Simulation summary

## rhodium in place of an tantalum atom in amorphous Ta$_{50}$N$_{32}$O$_{18}$, site-averaged
PBEsol on r2SCAN geometries results
remark: not checked against measurements; a learned potential made the glass; some hops end in hardly any well; some hops differ from the host atom's; sites were chosen for an easy hop of the host's atom
vacancy-hop activation energy relative to Ta self-diffusion (migration barrier difference minus binding energy): 0.27 eV

## titanium in place of an tantalum atom in amorphous Cu$_{50}$Ta$_{50}$, site-averaged
r2SCAN meta-GGA results
remark: this method missed its lab check; a learned potential made the glass; only 2 sites gave a value; sites were chosen for an easy hop of the host's atom
vacancy-hop activation energy relative to Ta self-diffusion (migration barrier difference minus binding energy): -0.32 eV

## aluminum in place of an tantalum atom in amorphous Cu$_{50}$Ta$_{50}$, site-averaged
RPBE on r2SCAN geometries results
remark: the same calculation in r2SCAN missed its lab check; a learned potential made the glass; only 2 sites gave a value; sites were chosen for an easy hop of the host's atom
vacancy-hop activation energy relative to Ta self-diffusion (migration barrier difference minus binding energy): -0.15 eV

## Ir on Ta's site in amorphous Ni50Ta50, mean over sites
RPBE on r2SCAN geometries results
remark: the same calculation in r2SCAN missed its lab check; a learned potential made the glass; only 2 sites gave a value; sites were chosen for an easy hop of the host's atom
vacancy-hop activation energy relative to Ta self-diffusion (migration barrier difference minus binding energy): 1.05 eV

## silver in place of an tantalum atom in amorphous Ta$_{50}$N$_{32}$O$_{18}$, site-averaged
RPBE on r2SCAN geometries results
remark: not checked against measurements; a learned potential made the glass; some hops differ from the host atom's; only 2 sites gave a value; sites were chosen for an easy hop of the host's atom
vacancy-hop activation energy relative to Ta self-diffusion (migration barrier difference minus binding energy): -0.83 eV

## gold in place of an tantalum atom in amorphous Cu$_{50}$Ta$_{50}$, site-averaged
PBEsol on r2SCAN geometries results
remark: the same calculation in r2SCAN missed its lab check; a learned potential made the glass; only 2 sites gave a value; sites were chosen for an easy hop of the host's atom
vacancy-hop activation energy relative to Ta self-diffusion (migration barrier difference minus binding energy): 0.10 eV

## zirconium in place of an tantalum atom in amorphous Ru$_{50}$Ta$_{50}$, site-averaged
PBEsol on r2SCAN geometries results
remark: the same calculation in r2SCAN missed its lab check; a learned potential made the glass; only 2 sites gave a value; sites were chosen for an easy hop of the host's atom
vacancy-hop activation energy relative to Ta self-diffusion (migration barrier difference minus binding energy): -0.56 eV

## yttrium in place of an tantalum atom in amorphous Ta$_{2}$N, site-averaged
PBEsol on r2SCAN geometries results
remark: not checked against measurements; a learned potential made the glass; some hops end in hardly any well; only 1 site gave a value; sites were chosen for an easy hop of the host's atom
vacancy-hop activation energy relative to Ta self-diffusion (migration barrier difference minus binding energy): -1.06 eV

## rhodium in place of an tantalum atom in amorphous Cu$_{50}$Ta$_{50}$, site-averaged
RPBE on r2SCAN geometries results
remark: the same calculation in r2SCAN missed its lab check; a learned potential made the glass; only 2 sites gave a value; sites were chosen for an easy hop of the host's atom
vacancy-hop activation energy relative to Ta self-diffusion (migration barrier difference minus binding energy): 0.69 eV

## iridium in place of an tantalum atom in amorphous Ta$_{50}$N$_{32}$O$_{18}$, site-averaged
r2SCAN meta-GGA results
remark: not checked against measurements; a learned potential made the glass; some hops end in hardly any well; some hops differ from the host atom's; other atoms move most in some hops; sites were chosen for an easy hop of the host's atom
vacancy-hop activation energy relative to Ta self-diffusion (migration barrier difference minus binding energy): 0.13 eV

## potassium in place of an tantalum atom in amorphous TaN, site-averaged
r2SCAN meta-GGA results
remark: not checked against measurements; a learned potential made the glass; other atoms move most in some hops; some hops don't start from their lowest state; some hops differ from the host atom's; only 1 site gave a value; sites were chosen for an easy hop of the host's atom
vacancy-hop activation energy relative to Ta self-diffusion (migration barrier difference minus binding energy): -2.00 eV

## Si on Ta's site in amorphous Ta50Si20N30, mean over sites
PBEsol on r2SCAN geometries results
remark: not checked against measurements; a learned potential made the glass; some hops differ from the host atom's; some hops end in hardly any well; only 2 sites gave a value; sites were chosen for an easy hop of the host's atom
vacancy-hop activation energy relative to Ta self-diffusion (migration barrier difference minus binding energy): -1.47 eV